Computed values

compound  case  theory  remark  energy relative to AbA BaC stacking [meV per unit cell]  interlayer spacing between the facing atomic planes [Å]  electrostatic potential step (vacuum above minus below) [mV]
bilayer of PtSSe (Se-Pt-S from the bottom) on H-MoTe2 in AbA AcB stacking  sites labeled bottom to top, uppercase for anions and lowercase for cations, strained to the same lattice parameter  LDA  not checked against measurements  88.53  3.900  -762.2